We ran HSE06 on r2SCAN geometries on an O atom (bonded to 1 In, 1 Ga and 1 Zn at 1.87 to 2.04 Å) in amorphous InGaZnO₄ quenched at 3 K/ps (sample 2, generated by quenching, no defect introduced) (remark: such values missed their lab check; a learned potential made the glass) and found that its ¹⁷O QCC (C_Q) is 5.96 MHz.